First-principles data

SiCO4 [P2_1] (+2.4% equibiaxial strain in (001), other strain components zero) was studied in GGA-PBEsol, where its calculated band gap equals 5.91 eV.

KMgNiO6I [P312] (+3.6% equibiaxial strain in (0001), other strain components zero) was studied in r2SCAN meta-GGA (remark: doubtful), where its harmonic mean of the directional hole effective masses equals 4.097 mₑ.

Within MACE-MPA-0 (machine-learned potential), LiCaCu4 [Cmmm] (+1.5% biaxial strain in the (100) plane) is found to have a V/N of 16.4 A^3/atom.

3R-tungsten disulfide [R3m] (+2% [0001] uniaxial strain) was studied in PBE+D3(BJ), where its mean transverse strain ε_trans equals -0.083 %.

Cd4Pb2SeS5 [P3m1] was studied in GGA-PBE, where its harmonic mean of the directional hole effective masses equals 1.228 mₑ.

Within GGA-PBE, Li2Au3Cl6 (lithium gold chloride) [C2/m] (P = 4.5 GPa) (remark: doubtful) is found to have a lattice parameter a of 7.603 Å, a unit-cell edge length c of 8.862 Å, a mean NN distance of 2.390 Å, a minimum first-shell distance around Au of 2.336 Å and a distance from Au to its farthest first-shell neighbor of 2.488 Å.

TlY2CuS4 (thallium yttrium copper sulfide) [Cmcm] was studied in GGA-PBE (remark: doubtful: it includes the strain energy of another functional's geometry), where its formation enthalpy equals -1.47 eV per atom.

CdHgSeTe [Pmm2] (shear strain of +5.4% between the [001] and [010] directions) was studied in HSE06 hybrid DFT (remark: doubtful: the step to a band edge, which was taken from another method's bands, may not hold here), where its calculated band gap equals 0.18 eV.

Within MACE-MPA-0 (machine-learned potential), Ba2PbSnO6 [P4/mmm] is found to have a formation enthalpy of -2.07 eV per atom.

Within GGA-PBEsol, scandium oxide (Sc2O3) [R-3c] (P = 15 GPa) is found to have a lattice parameter a of 5.220 Å, a unit-cell edge length c of 13.62 Å, a crystallographic density Dx of 4.276 g/cm³, a mean NN distance of 2.009 Å and an average distance from the Sc site to its 6 nearest neighbors of 2.072 Å. In experiments on Sc2O3 (cubic, Ia-3) at ambient pressure, the density is 3.864 g/cm³ (298 K).

Within GGA-PBEsol, IrAgCuIn [Pmmm] is found to have an average DOS within approximately ±0.2 eV of the Fermi level of 0.269 states/eV per atom and an average vF of 6.821 10⁵ m/s.

Within DFT-LDA, MgSnO2 (magnesium tin oxide) [Pm] is found to have a calculated band gap of 1.28 eV.